DFT results

crystal; space group; case; theory; remark; result; experimental value
Li2HfV; Pmmm, no. 47; -; MS2; -; density of states within about 0.4 eV of the Fermi level 0.796 states/eV per atom; -
LuTlPI; -; isolated sheet, parallel-stacked bilayer, Tl on top of Lu; DFT-HSE06; doubtful: the run may have ended in a false, metastable or unconverged electronic or spin state; calculated band gap 2.17 eV; -
AlGaAs2; P3m1, no. 156; superlattice with 1/1 periodicity; DFT-PBEsol; doubtful; volume 23.0 Å³/atom; -
Ta2W2CN; P2/m, no. 10; -; revPBE; doubtful: it includes the strain energy of another functional's geometry; formation energy -0.34 eV/atom; -
InSn; P3m1, no. 156; superlattice with 2/2 periodicity; MS2; -; calculated band gap 0.00 eV; InSn (phase not stated): band gap = 0 eV (a metal, no gap)
InGaAl2As3Sb; P1, no. 1; superlattice with 1/1 periodicity; DFT-PBEsol; -; formation energy -0.26 eV/atom; -
Cd4BiAsCl2; P3m1, no. 156; superlattice with 1/1 periodicity; PW91; -; density of states within about 0.4 eV of the Fermi level 0.186 states/eV per atom; -
MnFeW2Si4; Pmm2, no. 25; superlattice with 1/1 periodicity; r²SCAN+rVV10; -; net magnetic moment 0.44 μB/atom; -
BiSbSe2Te; -; isolated sheet, two monolayers stacked with a 180° twist, selenium above tellurium; r²SCAN+D3(BJ); doubtful; ionization energy 5.44 eV; -
PtTe2; -; sheet; DFT-r2SCAN; -; calculated smallest direct gap 1.374 eV; -
PbSb2Te4; -; isolated sheet, two monolayers stacked with a 180° twist, tellurium above antimony; rev-vdW-DF2; -; "lattice constant a 4.365 Å; mean distance to the nearest neighbour 3.100 Å; height between the outermost atoms 25.45 Å; spacing of the two layers' centres 14.18 Å"; -
InGaSe2; -; isolated sheet, two monolayers stacked with a 180° twist, selenium over hollow sites; PBEsol+D3(BJ); -; calculated smallest direct gap 0.996 eV; -